Calculated properties

At the DFT-HSE06 level, Sn at the Ga position next to a Ga vacancy in GaN (charge 0, spin 1, about Cs symmetry, nucleus: Sn with 4 N at 1.98 to 2.11 Å, part of the defect, 4.62 Å from the atom with the most spin) (remark: the isotropic part lacks core polarization) shows a smallest-magnitude principal value of the ¹¹⁹Sn hyperfine tensor of 12.8 MHz, an A(¹¹⁹Sn) principal value (middle in magnitude) of 14.8 MHz and a largest-magnitude ¹¹⁹Sn A-tensor principal component of 15.1 MHz.
According to DFT-HSE06, Co at the Sn position in cassiterite (SnO₂) (charge 0, spin 1/2, about D2h symmetry, nucleus: Sn with 6 O at 2.04 to 2.11 Å, 3.66 Å from the atom with the most spin, mean of 4 alike) (remark: the isotropic part lacks core polarization) has a smallest-magnitude principal value of the ¹¹⁹Sn hyperfine tensor of -23.1 MHz, an A(¹¹⁹Sn) principal value (middle in magnitude) of -24.8 MHz and a largest-magnitude ¹¹⁹Sn A-tensor principal component of -25.6 MHz.